Task: estimate the r²SCAN result for monoclinic ordered HgGa₀.₅Al₀.₅ in C2/m, No. 12.
Answer: crystallographic density Dx 9.997 g/cm³, mean distance to the closest neighbouring atom 2.833 Å, a 8.451 Å, cell length b 3.446 Å, c-axis length 5.846 Å and conventional unit-cell parameter β 103.7 °

Q: What does MGGAC give for tetragonal In6 Mg1 Zr1 in P4/mmm, No. 123?
A: The theoretical bandgap energy is 0.00 eV.

Task: estimate the PBEsol result for Ga2AlN2Sb in Cm (remark: without LO-TO splitting).
Answer: highest optical phonon frequency at Γ 709 cm^-1

Task: estimate the PBEsol result for rhombohedral Ag1 Al4 Cu1 in R3̄m, No. 166.
Answer: intrinsic resistivity at 300 K 5.7 μΩ-cm

Task: estimate the r²SCAN+rVV10 result for Hf2PtS2Se4 in P3m1.
Answer: hole eff. mass (directional harmonic avg.) 0.282 m_e, VRH shear modulus G 27.66 GPa, Hill-averaged Young's modulus 67.34 GPa, single-crystal elastic constant C11 147.3 GPa and single-crystal elastic constant C12 33.21 GPa

Task: estimate the AM05 result for cubic Ga1 Mn1 in P2₁3, No. 198.
Answer: average DOS within approximately ±0.2 eV of the Fermi level 0.876 states/eV per atom, degree of spin polarisation around EF -34.70 % and highest spin magnetic moment among all atomic sites 2.855 Bohr magnetons

Q: What does vdW-DF-cx give for hexagonal Co3 Ga2 Sr1 in P6/mmm, No. 191?
A: The average DOS within approximately ±0.4 eV of the Fermi level is 1.238 states/eV per atom, the degree of spin polarisation around EF is -50.58 % and the highest spin magnetic moment among all atomic sites is 0.662 Bohr magnetons.

Task: estimate the r²SCAN result for stannite-type Cu₂MnGeSe₄.
Answer: V/N 22.3 Å3/atom

Q: What does r²SCAN+D3(BJ) give for InSiTe2S in C2 (at 1 GPa) (remark: without LO-TO splitting)?
A: The highest optical phonon frequency at Γ is 535 cm^-1.

Q: What does r²SCAN+rVV10 give for orthorhombic Ca3 O7 Sn2 in Cmmm, No. 65?
A: The hole eff. mass (directional harmonic avg.) is 1.104 m_e.

Task: estimate the HISS result for orthorhombic Al1 Ir2 Y1 Zr1 in F222, No. 22.
Answer: average DOS within approximately ±0.4 eV of the Fermi level 0.492 states/eV per atom

Q: What does PBEsol give for InAlS2 in C2/m (remark: without LO-TO splitting)?
A: The highest optical phonon frequency at Γ is 520 cm^-1.

Q: What does AFQMC give for trigonal Ba1 Bi1 H1 Mg1 in P3m1, No. 156?
A: The cohesive energy is 2.909 eV/atom.

Q: What does HSE06 give for orthorhombic Cl1 I2 Li3 in Imm2, No. 44 (-1.5% biaxial strain in the (001) plane)?
A: The theoretical bandgap energy is 5.12 eV.

Q: What does vdW-DF3-opt1 give for tetragonal B1 P1 Si2 in I4̄2d, No. 122 (at 6 GPa) (remark: without LO-TO splitting)?
A: The highest optical phonon frequency at Γ is 800 cm^-1.

Task: estimate the PBEsol result for tetragonal Al1 Cu1 Zr2 in I4/mmm, No. 139.
Answer: V/N 17.7 Å3/atom

Q: What does r²SCAN+D3(BJ)-ATM give for ZnN6 in P21/c (+1.5% uniaxial strain along [010])?
A: The E(ε) − E(0) is 0.183 meV/atom and the axial stress under uniaxial loading (tensile positive) is 0.235 GPa.

Q: What does PBEsol give for rhombohedral silver gallium sulfide (AgGaS₂) in R3̄m, No. 166?
A: The relative energy vs. the P3m1 polymorph is 14.84 meV/atom.

Task: estimate the r²SCAN result for monoclinic Cs1 Nb1 Rb2 Se3 Te1 in Cm, No. 8.
Answer: V/N 40.1 Å3/atom

Task: estimate the HSE06 result for MnSn2 in Pnnm (remark: not the ground state; doubtful: it relaxed to a cell whose proportions differ from the given one's by over 8%).
Answer: average DOS within approximately ±0.2 eV of the Fermi level 0.309 states/eV per atom, degree of spin polarisation around EF -9.23 % and highest spin magnetic moment among all atomic sites 4.248 Bohr magnetons
As measured, MnSn2 (tetragonal, I4/mcm) has an ordered moment of 2.3 μB (for Mn, neutron diffraction).

Q: What does PBEsol give for tetragonal silver indium telluride (AgInTe₂) in I4̄2m, No. 121 (+1% biaxial strain in the (110) plane, other dimensions held)?
A: The softest optical mode frequency at q = 0 (negative if unstable) is 29.30 cm^-1.

Task: estimate the PBEsol result for MgIn2Te4 in I4/m (remark: doubtful).
Answer: mean clamped-ion dielectric constant 10.27 and long-wavelength refractive index n∞ averaged over polarisation directions 3.204

Q: What does HSE06+D3(BJ) give for trigonal nickel diselenide (NiSe₂) in P3̄m1, No. 164 (+1.2% biaxial strain in the (0001) plane)?
A: The softest optical mode frequency at q = 0 (negative if unstable) is 132.0 cm^-1.

Task: estimate the MACE-MPA-0 (machine-learned potential) result for tetragonal Ag1 Cd1 Cu1 S4 Si1 in I4̄, No. 82.
Answer: V/N 21.2 Å3/atom

Q: What does MACE-MPA-0 (machine-learned potential) give for orthorhombic ordered SrNi₂Si₀.₅Ge₁.₅ in Amm2, No. 38?
A: The transverse acoustic velocity vT in polycrystalline form is 2.452 km/s and the Debye temperature from elastic constants is 310.1 K.

Q: What does rigid-ion Morse (force field) give for Mg3ZnGe4O12 in C2?
A: The VRH shear modulus G is 42.81 GPa, the Hill-averaged Young's modulus is 104.3 GPa, the ω_max(Γ) of the simulation cell is 919.1 cm^-1, the Poisson's ratio (Hill) is 0.218, the longitudinal sound speed in the polycrystalline material is 5.131 km/s and the transverse acoustic velocity vT in polycrystalline form is 3.083 km/s.

Task: estimate the PBEsol result for orthorhombic Ca2 Co1 In4 Ni1 in Amm2, No. 38.
Answer: Debye temperature from elastic constants 270.8 K

Task: estimate the PBEsol+DMFT result for tetragonal ordered W₂.₅Mo₀.₅Al in P4̄m2, No. 115.
Answer: theoretical bandgap energy 0.00 eV

Task: estimate the PBEsol result for Ru2PtAl3 in Cmmm.
Answer: ΔHf -0.86 eV/atom

Task: estimate the HSE06 result for Rh2NiGe in P4/mmm (remark: without LO-TO splitting).
Answer: highest optical phonon frequency at Γ 287 cm^-1

Q: What does r²SCAN give for C40 chromium disilicide in P6₂22, No. 180 (-0.5% biaxial strain in the (0001) plane)?
A: The strain component in the direction normal to (0001) is 0.248 %.

Q: What does r²SCAN-L give for tetragonal Mg2 O1 Sc2 Si2 in I4/mmm, No. 139?
A: The average DOS within approximately ±0.2 eV of the Fermi level is 0.126 states/eV per atom.